Formula, Case, Theory, Remark, "log10 surface reaction rate constant (s⁻¹, from the adsorbed state, 300 °C)", "log10 surface reaction rate constant (s⁻¹, from the adsorbed state, 400 °C)"
α-cristobalite SiO2(101) slab with 4.9 single Si–OH groups per square nanometer of surface, "reaction O-SiHCl(OH)* + H2O → O-SiH(OH)2* + HCl (co-reactant's ligand exchange; following O-H* + SiHCl3 → O-SiHCl2* + HCl and then O-SiHCl2* + H2O → O-SiHCl(OH)* + HCl; the grafted Si is bonded to one O of the surface), 1.63 nm² cell", transition-state theory on HSE06-D3(BJ)//r2SCAN+rVV10, r2SCAN+rVV10 missed its lab check on barriers; a higher saddle may lie on the way, 2.5, 3.8